Simulation summary

SnSiS2Te2 [P21]
functional: HSE06+D3(BJ)
calculated band gap: 1.90 eV

ZnAu2Al [Cm, No. 8]
functional: DFT (PBEsol)
remark: without LO-TO splitting
highest zone-center phonon frequency: 265 cm-1

Mo (molybdenum), +0.5% axial strain in the [110] direction
functional: r2SCAN meta-GGA
electron-phonon coupling constant λ: 0.420
electrons' mean free path at 300 K: 13.21 nm
experiment: unstrained Mo (bcc, Im-3m): electron–phonon coupling constant 0.41 (by McMillan's formula, from McMillan equation with mu* = 0.13)

Ba4Ga4AlSi3 [I-42m, No. 121]
functional: vdW-DF2
remark: doubtful: it includes the strain energy of another functional's geometry
formation energy: -0.25 eV/atom

NbRu2RhAl2 [P4mm]
functional: DFT (PBEsol)
density of states within about 0.2 eV of the Fermi level: 0.496 states/eV per atom
shear modulus (Hill average): 90.74 GPa
Young's modulus (Hill average): 239.1 GPa
elastic constant C11: 299.1 GPa
elastic constant C12: 143.3 GPa
elastic constant C13: 192.1 GPa

BeGePAs [I2_12_12_1, No. 24]
functional: TPSS
mean electron effective mass: 0.33 m_e

rock-salt barium oxide [Fm-3m, No. 225], (110) in-plane biaxial strain of +0.5%
functional: HSE06 hybrid DFT
density: 5.987 g/cm³
mean distance to the nearest neighbour: 2.766 Å
shortest distance from O to its first shell of neighbours: 2.766 Å
longest distance from O to its first shell of neighbours: 2.778 Å
strain normal to the (110) plane: -0.350 %
experiment: unstrained BaO (cubic, Fm-3m): density 5.992 g/cm³ (single crystal, 298 K)

YScAg4 [C2/m, No. 12], (010) in-plane biaxial strain of +0.5%
functional: SevenNet-0 (machine-learned potential)
energy relative to the unstrained cell: 0.223 meV/atom
mean in-plane stress, positive in tension: 0.339 GPa